Task: estimate the DFT (PBEsol) result for neutral O at an interstitial site (Oᵢ) in tetragonal CaMg₁₄Zr in P4/mmm, #123 (32-atom cell, from the pure elements).
Answer: formation energy E_f -4.4 eV

Task: estimate the vdW-DF3-opt1 result for a neutral B vacancy (Vac_B) (site 2 of 2) in hexagonal ScV₃B₈ in P6/mmm, #191 (48-atom cell, from the pure elements) (remark: doubtful: it includes the strain energy of another functional's geometry).
Answer: formation energy E_f 1.2 eV

Task: estimate the DFT (PBEsol) result for a neutral Pt vacancy (next to 8 Al and 2 Cu) in IrPt2CuAl8 in C222 (36-atom cell, from the pure elements).
Answer: formation energy E_f 2.8 eV

Q: What does PET-MAD-S 1.6+D3(BJ) (machine-learned potential) give for a neutral S vacancy (site 4 of 6) in MgCd4HgS6 in Cm (36-atom cell, from the pure elements)?
A: The formation energy E_f is 2.3 eV.

Task: estimate the r2SCAN+SOC result for a neutral S vacancy (V_S) (next to 2 Ta and 1 Zr) in a sheet of Zr₂TaS₆ (27-atom cell, from the pure elements) (remark: doubtful: it includes the strain energy of another functional's geometry).
Answer: formation energy E_f 2.6 eV

Task: estimate the r2SCAN+D4 result for a neutral Se vacancy (V_Se) (next to 4 Zn) in trigonal ordered Hg₀.₃₇₅Zn₀.₆₂₅S₀.₆₂₅Se₀.₃₇₅ in P3m1, #156 (48-atom cell, from the pure elements).
Answer: formation energy E_f 4.0 eV

Q: What does PET-OMat-S (machine-learned potential) give for neutral antisite Ti on the La sublattice (Ti_La) in tetragonal BaLaTi₂O₅ in P4/mmm, #123 (36-atom cell, from the pure elements)?
A: The formation energy E_f is 3.0 eV.

Q: What does DFT (PBEsol) give for a neutral Cu vacancy (V_Cu) in rhombohedral Pt₂Cu₂Al in R-3m, #166 (35-atom cell, from the pure elements)?
A: The formation energy E_f is 1.2 eV.